| compound | space group | system | functional | remark | result |
|---|---|---|---|---|---|
| bare Ir(111) | - | Cl atom (bonded to P; one of 3 alike) of intact adsorbed PCl3, coverage 0.98 per nm² | PBEsol ΔSCF on r2SCAN+rVV10 geometries | its lab check passed, but had no case like this; at best metastable, as a reacted form is lower | Cl 2p3/2 BE (vs. E_F, one-point calibration to experiment) 199.14 eV |
| isolated Ir adatom on Au(111) under 1.5% biaxial compressive strain | - | - | transition-state theory on r2SCAN+rVV10 | not checked against measurements; functionals disagree on its spin; the prefactor is assumed, and may be tenfold off | surface exchange rate per path for the adatom at 25 °C 37 s⁻¹; surface exchange rate per path for the adatom at 100 °C 5300 s⁻¹; surface exchange rate per path for the adatom at 250 °C 1.6e+06 s⁻¹; surface exchange rate per path for the adatom at 400 °C 3.6e+07 s⁻¹ |
| W2N | I41/amd | free-standing 0.46 nm diameter [100] nanowire, 6 atoms per repeat, as W4N2 | PBEsol on rescaled r2SCAN geometries | not checked against measurements; run without spin, though it may be magnetic | formation energy per atom relative to the parent bulk crystal at 0 K 1.845 eV per atom; energy relative to bulk, normalised to the nominal surface area (T = 0 K) 2.86 J/m2 |
| monoclinic zirconia | No. 14 | Ba at the Zr position (Ba_Zr), total magnetic moment 1 μB for q = -1 and 0 μB for q = -2 | HISS + one-dimensional multiphonon theory with HSE06 coupling | one charge is never the lowest (negative U); the host also self-traps holes; from an extrapolated curve; near or past the s-wave limit, so it only shows fast capture; depends on where the coupling is taken; such values missed their lab check badly, and real capture can be far faster | σ_p (direct multiphonon, 300 K, q = -2) 2.4e-14 cm² |